Computed values

* substitutional Y on the Zr site with a paired O vacancy at the 180° domain boundary on the (010) plane in polar Pca2₁ ZrO2, same tetragonal distortion in both domains, no polar-layer offset, q = +1, complex at nonpolar parent coordinates (0, 0, 0) and (-0.25, -0.25, 0.25), 3-coordinate O site, 54 Å² of DW per complex, DW motion without O leaving its cation tetrahedron: PBEsol on r²SCAN+rVV10 geometries (remark: not checked against measurements; the wall slides freely from some places; only estimated from the clean wall's barrier; uncorrected for its images' field, which can attract the wall) highest overall climb for the wall to pass the defect (easier direction) 1.104 eV, highest overall climb for the wall to pass the defect (harder direction) 1.138 eV
* antiparallel HfS2 homobilayer with the stacking sequence AbC AcB, layers pressed together at 1 GPa, registry given from bottom to top, anions as capital letters: optB86b-vdW (remark: not checked against measurements; sensitive to the choice of valence shells) interlayer spacing between the facing atomic planes 2.894 Å
* methylated amorphous SiO2 with 2.8 Si-CH3/nm² and 1.4 OH/nm² (model of SiOCH), H2 adsorbed on a full inhibitor layer of methanesulfonic acid (bound by MeSO3H + OH* → CH3SO3* + H2O; 0.7 per nm²), cell footprint 1.45 nm²: r²SCAN+rVV10 (remark: this method missed its lab check on layers' densities and losses; one patch of a glass that a learned potential made; the slab may have a lower form) molecular adsorption energy (negative if bound) -0.07 eV
* β-Si3N4(0001) terminated with 6.0 NH2 and 6.0 NH groups per nm², reaction N-SiH3* + NH2 → N-SiH2* + NH3 (hydrogen abstraction by a radical; following N-H* + SiH3(NiPr2) → N-SiH3* + HNiPr2; the grafted Si is bonded to one NH of the surface), calculated in a cell of 1.50 square nanometers: transition-state theory on HSE06-D3(BJ)//r²SCAN+rVV10 with a ωB97M-V cluster correction (remark: not checked against measurements) log10 of the rate of crossing the barrier in s⁻¹ (from the gas at 1 Torr, per free site, 100 °C) 2.4, log10 of the rate of crossing the barrier in s⁻¹ (from the gas at 1 Torr, per free site, 200 °C) 2.6, log10 of the rate of crossing the barrier in s⁻¹ (from the gas at 1 Torr, per free site, 300 °C) 2.7, log10 of the rate of crossing the barrier in s⁻¹ (from the gas at 1 Torr, per free site, 400 °C) 2.8
* CaPtGa (space group Pnma), r2SCAN structure, axes b < a < c: LAK mean Fermi velocity 5.62 ×10⁵ m/s
* Si(100)-(2×1), with one H on each dimer atom, ordered monolayer of the alkene C4H8 (Si-H* + R-CH=CH2 → Si-CH2CH2R*, R = ethyl), 3.38 molecules per nm², 2 per cell: rev-vdW-DF2 mean number of bonds to the surface 1 per molecule, mean bond length from the molecule's C to the surface's Si 1.91 Å
* isolated neutral Ar–Mo atom pair, state: lowest found, energy reference: free atoms: scalar-relativistic PBE0 (remark: not checked against measurements) interaction energy (1.2 Å apart) 55.63 eV, interaction energy (1.3 Å apart) 37.76 eV, interaction energy (1.4 Å apart) 25.81 eV, interaction energy (1.5 Å apart) 17.72 eV, interaction energy (1.6 Å apart) 12.21 eV, interaction energy (1.8 Å apart) 5.965 eV
* C2H5 adsorbed on Ru(0001): RPBE//rev-vdW-DF2 (remark: the same calculation in rev-vdW-DF2 missed its lab check) formation energy (against CH4(g) and H2(g)) 1.64 eV
* dissociation of adsorbed CH3C(CH3)N into CH3C(CH2)N* and H* on Al-terminated θ-CuAl2(001): rev-vdW-DF2 (remark: this method missed its lab check) activation barrier from the adsorbed reactant 0.97 eV
* low-density a-InGaZnO4 (ρ = 4.75 g/cm³), Ga atom (bonded to 4 O at 1.83 to 1.90 Å), melt-quench model no. 8, without defects: r2SCAN (remark: such values missed their lab check; a learned potential made the glass) quadrupole coupling C_Q of ⁷¹Ga 18.3 MHz, field-gradient asymmetry η 0.76
* gas-phase ion-pair process e⁻ + Ge(SiH3)2 → Ge(SiH3)⁺ + SiH3⁻ + e⁻: r²SCAN-D4//ωB97X-D3(BJ) (remark: not checked against measurements) thermochemical threshold energy at 0 K 8.80 eV
* the reaction Sc(Me-amd)3* + H* → Sc(Me-amd)2* + HMe-amd* on Al/Sc-terminated Al3Sc(111), HMe-amd: N,N'-dimethylacetamidine, Me-amd: N,N'-dimethylacetamidinate: harmonic transition-state theory on RPBE//rev-vdW-DF2 (remark: the saddle is only one stage's, and another may be higher; DFT didn't follow the whole path) log10 of the forward rate constant in s⁻¹ (200 °C, per site at unit coverages) 0.4, log10 of the forward rate constant in s⁻¹ (300 °C, per site at unit coverages) 2.7, log10 of the forward rate constant in s⁻¹ (400 °C, per site at unit coverages) 4.3, log10 of the backward rate constant in s⁻¹ (300 °C, per site at unit coverages) 3.5
* water interstitial (H2O or 2 OH) in amorphous In-Ga-Zn oxide of atomic ratio In:Ga:Zn = 1:3:6, at a site beside a void where it rests at charge 0 as two hydroxyls, with O bonded to Zn at 1.93 Å, Zn at 1.93 Å, and O bonded to Ga at 1.86 Å, Zn at 1.92 Å, Fermi level at the conduction band minimum, against water vapour: HSE06 (remark: a learned potential made the glass; not checked against measurements, and a related check on crystals missed; without dispersion; one site in one model; includes a lasting rearrangement of the glass) formation energy (charge 0) -1.63 eV
* the reaction NbH2* → NbH* + H* on Si-terminated NbSi2(10-12): r²SCAN+rVV10//rev-vdW-DF2 (remark: this method puts whole depositions too far uphill; the surface itself rearranges) reaction energy (each species adsorbed separately) 0.00 eV
* amorphous oxide of In and Ga in the atomic ratio 1:1, Ga atom (bonded to 4 O; 3.36 Å from the defect) at an O vacancy (charge +2; the missing O was bonded to 2 In and 1 Ga; nearest metals In at 2.2 Å, In at 2.4 Å, Ga at 2.8 Å, Ga at 3.1 Å and Ga at 3.4 Å): HSE06 on r²SCAN geometries (remark: such values missed their lab check; a learned potential made the glass; includes a lasting rearrangement of the glass) quadrupole coupling C_Q of ⁷¹Ga 20.7 MHz
* zincblende SiGe, native Si interstitial, an ordered alloy, charge +2, atom: Ge with 5 Si at 2.40 to 2.85 Å, 2.9 Å from the defect: r²SCAN ΔSCF (remark: such values missed their lab check; one k-point can split like atoms by about 0.3 eV) core-level Ge 2p binding-energy shift (relative to the perfect crystal) 0.70 eV, initial-state part of the Ge 2p shift (relative to the perfect crystal) 0.79 eV, final-state (screening) part of the Ge 2p shift (relative to the perfect crystal) -0.09 eV